Computed values

Q: What does DFT-PBEsol give for rock-salt CaTe (space group Fm-3m)?
A: The average ε∞ is 6.870, the polarization-averaged long-wavelength refractive index is 2.621 and the signed birefringence (nε − nω) is 0.000.

Q: What does LAK give for rhombohedral BiAlO3 (space group R3c)?
A: The theoretical E_gap is 3.55 eV.

Q: What does SevenNet-l3i5 (machine-learned potential) give for PbSi5Ge6 (space group #156)?
A: The average volume per atom is 23.6 Å³/atom.

Q: What does DFT-PBE give for a sheet of HfSe2 (+2.4% uniaxial strain in its plane, at right angles to a shortest lattice vector)?
A: The strain energy per atom is 5.047 meV/atom and the in-plane uniaxial stress (+ tensile, − compressive) is 1.620 N/m.